Calculated properties

We ran r2SCAN meta-GGA on LiAlSe2 (Pna21) and found that its volume is 23 Å³/atom.

We ran PET-OMAD-S (machine-learned potential) on Hf2O12Si2SnZr (C2) (-2% uniaxial strain parallel to [010]) and found that its volume is 20 Å³/atom.